Simulation summary

| compound | symmetry | method | result |
|---|---|---|---|
| GaSb containing 10^19.3 Zn atoms/cm³, grown at 525 °C and anion richness 0.5 (0 = anion-poor, 1 = anion-rich) | - | Our DFT code (r²SCAN) | base-10 logarithm of the hole concentration per cm³ 19.30; acceptor level above the valence band maximum 0.0106 eV; chemical potential excess over saturation -0.638 eV |
| Rh/Co1/Re1/Zn1 at +1.5% strain | - | DFT-PBEsol | strain energy of the magnetic and capping layers 0.700 J m-2 |
| AlN containing zinc as an impurity | - | VASP (HSE06 on PBE+U geometries) | energy of the defect level above the VB edge 0.9162 eV; emission energy 4.15 eV |
| palladium tin sulfide Pd5SnS | P4/mmm, No. 123 | DFT-PBEsol | density ρ 10.44 g/cm3; N(EF) 0.69 per eV per atom |